At the CHGNet 0.3.0 (machine-learned potential) level, Hf5NbC3N3 (P3m1) (+0.5% biaxial strain in the (0001) plane) shows an energy relative to the unstrained cell of 0.673 meV/atom and a mean in-plane stress, positive in tension of 1.798 GPa.

According to GGA-PBE, TiWAlC (P-6m2) (P-6m2 atomic arrangement with 33% mixed pairs) has a volume of 13.5 Å³/atom.

At the r²SCAN+SOC level, AuPdSn2 (P-3m1) (fixed AuCuSn2 cell) shows a density of states within about 0.2 eV of the Fermi level of 0.401 states/eV per atom and a mean Fermi velocity of 9.079 10⁵ m/s.

At the GGA-PBE level, VWC (Pmn21) (+1.6% uniaxial strain along [100]) shows a lattice constant a of 3.006 Å, a lattice constant b of 5.147 Å, a lattice constant c of 4.597 Å, a density of 11.52 g/cm³, a mean distance to the nearest neighbour of 2.059 Å and a shortest distance from V to its first shell of neighbours of 2.027 Å.

According to HSE, WTa5Cr2N8 (C2/m) has a net magnetic moment of 0.21 μB/atom.

At the HSE06@PBE level, cubic spinel germanium nitride shows a calculated band gap of 3.10 eV.

At the PET-OMat-S (machine-learned potential) level, InY4AlN6 (P3m1) shows a formation energy of -1.20 eV/atom.

At the GGA-PBE level, Hf2CoPt3Si4 (C222) shows a density of states within about 0.2 eV of the Fermi level of 0.513 states/eV per atom, a spin polarisation near the Fermi level of 13.54 % and a largest spin moment on one atom of 0.731 μB.

At the MS2 level, YSc2InN4 (P4mm) shows a calculated smallest direct gap of 0.745 eV.

At the r²SCAN level, CsTlF3 (Fm-3m) shows a volume of 21.9 Å³/atom.

According to LDA, V3Fe3Co2 (P-4m2) has a net magnetic moment of 0.95 μB/atom.

At the GW (G0W0 from PBEsol) level, ordered LiCl0.5Br0.5 (P3m1) (+1% equibiaxial strain in (0001)) shows a calculated smallest direct gap of 7.758 eV.